SrCaRu2O8 (P-3m1) was studied in r²SCAN, where its bulk modulus B0 equals 55 GPa.

Within HSE, CaTi2O4 (Pmmn) is found to have a highest Ti on-site moment magnitude within atom-centered spheres of 0.65 Bohr magnetons.

Within r²SCAN, Rb2CuFe(CN)6 (I4/mmm, #139) is found to have an average net Bader charge per Rb atom of 0.93 e, an average net Bader charge per Cu atom of 1.31 e, an average net Bader charge per Fe atom of 1.04 e, an average net Bader charge per C atom of 0.82 e and an average net Bader charge per N atom of -1.52 e.

Within r²SCAN, RbNaNiP2 (Cmcm, #63) is found to have an EFG tensor eigenvalue Vzz for Rb of -3.85 ×10²¹ V/m², an asymmetry parameter η of the Rb EFG tensor of 0.15, a magnitude of the Rb quadrupole coupling constant of 12.4 MHz, a highest NQR transition frequency for Rb of 6.23 MHz, an EFG tensor eigenvalue Vzz for Na of -0.56 ×10²¹ V/m² and an asymmetry parameter η of the Na EFG tensor of 0.34.

Within r²SCAN, Sc3IrGaAl2Ge2 (Amm2, #38) is found to have a formation energy per atom of -0.93 eV atom⁻¹.

Within r2SCAN+rVV10, C7H8CuIN2O2 (P-1, #2) is found to have a stiffness coefficient c45 of -1.9 GPa, a stiffness coefficient c46 of 4.1 GPa and a stiffness coefficient c56 of -1.3 GPa.

KRhO2 (P63/mmc, #194) was studied in r²SCAN, where its EFG tensor eigenvalue Vzz for O equals -5.42 ×10²¹ V/m², its asymmetry parameter η of the O EFG tensor equals 0.00, its magnitude of the O quadrupole coupling constant equals 3.36 MHz and its highest NQR transition frequency for O equals 1.01 MHz.

C14H13N3O2S (P-1, #2) was studied in r2SCAN+rVV10, where its EFG tensor eigenvalue Vzz for S equals 16.9 ×10²¹ V/m², its asymmetry parameter η of the S EFG tensor equals 0.85, its magnitude of the S quadrupole coupling constant equals 28.4 MHz and its highest NQR transition frequency for S equals 15.8 MHz.

Within r2SCAN+rVV10, alpha-(UO2)2(C2O4)(OH)2·2H2O is found to have an E_hull of 43 meV/atom, an atomisation energy per atom of 5.33 eV atom⁻¹, a ρ of 4.61 g/cc and an E_form (SOC) of -1.901 eV atom⁻¹.

OsO2F3 (Pc) was studied in r2SCAN+rVV10, where its bulk modulus B0 equals 23 GPa.

CaPd2In7 (I4/mmm) was studied in r²SCAN, where its interband contribution to ε2 at 0.5 eV equals 74, its interband contribution to ε2 at 0.75 eV equals 54, its interband contribution to ε2 at 1 eV equals 46, its interband contribution to ε2 at 1.25 eV equals 36, its interband contribution to ε2 at 1.5 eV equals 36 and its interband contribution to ε2 at 2 eV equals 22.

Within r²SCAN, BaAg2Nb2O7 (Imm2, #44) is found to have a hole eff. mass (b direction) of 1.6 m₀, an effective hole mass parallel to a of 2.4 m₀ and an effective mass of holes in the c direction of 8.3 m₀.

SbS8Cl3 (P-1, #2) was studied in r2SCAN+rVV10, where its stiffness coefficient c24 equals 1.7 GPa, its stiffness coefficient c25 equals 0.8 GPa, its stiffness coefficient c26 equals -2.0 GPa, its stiffness coefficient c34 equals 0.5 GPa, its stiffness coefficient c35 equals -1.4 GPa and its stiffness coefficient c36 equals 0.0 GPa.

Within r2SCAN+rVV10, LiReCl6 (C2/m, #12) is found to have a total magnetic moment per atom of 0.00 Bohr magnetons per atom.

Within r²SCAN, YCuP (P-6m2, #187) is found to have an ε′(633 nm) of 17 and an imaginary permittivity ε″ at 633 nm of 17.

ZrTi2Sb (Cmcm) was studied in r²SCAN, where its bulk modulus B0 equals 117 GPa.